| Crystal | System | Method | Remark | Work function [eV] |
|---|---|---|---|---|
| Fe2AsCl | two-dimensional structure, -1.6% uniaxial strain along the shortest lattice vector | PBE | doubtful | 5.10 |
| ZrPbSe2Te | two-dimensional structure | LDA | doubtful | 5.67 |
| Re2Se3Te | two-dimensional structure | PBEsol | doubtful | 4.04 |
| NbSe2 | two-dimensional structure, biaxially strained in plane by +2.4% | PBE | - | 5.60 |
| NbSTe | two-dimensional structure | PBE | doubtful | 4.87 |
| MoCoS2Se2 | two-dimensional structure, uniaxially strained in-plane by -1.5%, normal to a shortest lattice vector | PBEsol | - | 4.95 |
| SnHfTe4 | two-dimensional structure | RPBE | - | 4.74 |
| SnVS4 | two-dimensional structure, lattice fixed to that of VSnSe4 | PBEsol | - | 6.10 |
| Ge4S5Te2Se | sheet | PBE | doubtful | 5.14 |
| HfZrBi2Br2 | sheet | PBEsol | - | 4.31 |
| MoWTe4 | two-dimensional structure | r2SCAN | - | 4.54 |
| CoCl2 | two-dimensional structure | PBEsol | - | 5.86 |
| VFeI6 | sheet | r2SCAN | - | 5.66 |
| TiSSe | two-dimensional structure | r2SCAN | - | 5.48 |
| W2NbS6 | two-dimensional structure, uniaxial strain of +2.4% parallel to the shortest primitive vector, no Poisson relaxation | LDA | - | 6.03 |
| SnTiSe4 | two-dimensional structure, biaxially strained in plane by +1.6% | PW91 | - | 5.97 |
| Ge2Sb2Te | two-dimensional structure | PBEsol | - | 4.55 |
| TiZrSe2Te2 | two-dimensional structure | PBE | doubtful | 4.97 |
| TiCoO2Br2 | two-dimensional structure, uniaxially strained in-plane by -2%, normal to a shortest lattice vector | LDA | doubtful | 5.42 |
| VTe2 | two-dimensional structure | WC | - | 4.60 |
| TiSTe | sheet, -2% biaxial strain in its plane | RPBE | doubtful | 5.07 |
| Mn2AsPS6 | two-dimensional structure, biaxially strained in plane by +6% | HSE06 | doubtful | 6.42 |
| SnMoS4 | two-dimensional structure, lattice fixed to that of VSnS4 | LDA | - | 5.74 |
| GaLiSSe | two-dimensional structure | LDA | doubtful | 6.06 |